DFT results

According to r²SCAN, Ba2Cu2HfSeS4 (space group C2/m) has a ΔHf of -1.6 eV/atom.